Calculated properties

Compound, Space group, System, Theory, Maximum first-shell V–neighbour separation r_max [Å], Relative change in the (001) interplanar spacing [%]
RuV10, C2/m, -1% isotropic strain within the (001) plane, r²SCAN, 2.636, 1.412
Pd3V, Fmmm, +1% isotropic strain within the (001) plane, GGA-PBEsol, 2.726, -1.163